Computed values

[DFT-r2SCAN] amorphous Ga-Zn oxide (Ga:Zn = 1:1), Zn atom (bonded to 5 O; 3.74 Å from the defect) at an O vacancy holding two H (charge 0; as two H on metals; the missing O was bonded to 2 Ga and 1 Zn; nearest metals Ga at 1.7 Å, Ga at 2.0 Å, Zn at 2.4 Å, Zn at 3.0 Å and Zn at 3.3 Å) (remark: such values missed their lab check; a learned potential made the glass): QCC C_Q for Zn-67 = -31.9 MHz, EFG tensor asymmetry = 0.80
[HSE06 on r2SCAN geometries] gallium zinc oxide (amorphous, 1 Ga per 5 Zn), Zn atom (bonded to 4 O; 2.52 Å from the defect) at interstitial H (charge +1; as a hydroxyl; nearest metals Zn at 2.5 Å, Zn at 2.5 Å, Zn at 2.6 Å, Zn at 2.8 Å and Zn at 2.9 Å) (remark: such values missed their lab check; a learned potential made the glass; includes a lasting rearrangement of the glass): QCC C_Q for Zn-67 = 27.8 MHz
[LAK on r2SCAN geometries] indium zinc oxide (amorphous, 1 In per 2 Zn), Zn atom (bonded to 4 O; 3.68 Å from the defect) at an O vacancy (charge 0; the missing O was bonded to 2 In and 2 Zn; nearest metals In at 1.8 Å, Zn at 1.8 Å, Zn at 2.5 Å, In at 2.7 Å and Zn at 3.1 Å) (remark: such values missed their lab check; a learned potential made the glass): QCC C_Q for Zn-67 = 25.0 MHz
[DFT-r2SCAN] indium zinc oxide (amorphous, 1 In per 5 Zn), Zn atom (bonded to 4 O; 2.69 Å from the defect) at an O vacancy holding two H (charge +2; as one H on metal and a hydroxyl; the missing O was bonded to 2 In and 2 Zn; nearest metals Zn at 1.8 Å, In at 2.4 Å, In at 2.4 Å, Zn at 2.8 Å and Zn at 3.6 Å) (remark: such values missed their lab check; a learned potential made the glass): QCC C_Q for Zn-67 = -26.8 MHz, EFG tensor asymmetry = 0.38